DFT results

rhombohedral BiInSe3 (R3m), ultrathin sheet, 1 layer thick
functional: LDA
remark: doubtful
electron affinity χ: 4.90 eV